Calculated properties

crystal	symmetry	theory	remark	result
Li2SiF6	#162	hybrid DFT (HSE06)	doubtful	hole mass (harmonic mean over directions) 4.026 m_e
tetragonal scheelite LuNbO4	-	WC	-	hole mass (harmonic mean over directions) 1.811 m_e
silver cadmium tin bromide Ag2CdSnBr6	#146	AM05	-	hole mass (harmonic mean over directions) 1.056 m_e
rubidium cesium selenide RbCsSe	#129	AM05	-	hole mass (harmonic mean over directions) 1.966 m_e
MnSiO3	Pmma	r²SCAN+rVV10	not the ground state; doubtful	hole mass (harmonic mean over directions) 3.221 m_e
AgBTe2	#122	DFT (r2SCAN)	-	hole mass (harmonic mean over directions) 0.236 m_e; highest zone-centre vibration of the computed cell 515.0 cm⁻¹
Pb3GeO6	#148	DFT (r2SCAN)	-	hole mass (harmonic mean over directions) 1.086 m_e
potassium zinc antimonide K4ZnSb2	#166	AK13	doubtful	hole mass (harmonic mean over directions) 4.858 m_e